Simulation summary

Within optB88-vdW, Y2Ge2Te5 (P-3m1) (43% unlike-species pairs, P-3m1 ordering) (remark: doubtful: it includes the strain energy of another functional's geometry) is found to have a relative energy vs. the P-3m1 ordering with 29% heteroatomic pairs of 9.967 meV atom⁻¹.